[G0W0@r2SCAN, plus r2SCAN's shift by spin-orbit coupling] monoclinic Ag7PbP3S12 [P21/c], r2SCAN-optimized structure: calculated bandgap energy = 2.54 eV; vs experiment: Ag7PbP3S12 (monoclinic): band gap = 2.09 eV